DFT results

Calculations on a neutral vacancy on the arsenic sublattice (site 3 of 3) in a sheet of ordered SiAs0.5P0.5 (36-atom cell) with PBE (remark: doubtful) yield an electron affinity of 4.9 eV.
Calculations on the (110) face of ordered Sn0.5Ge0.5Te in #123 (12.2 Å film) with r²SCAN yield an electron affinity of 3.8 eV.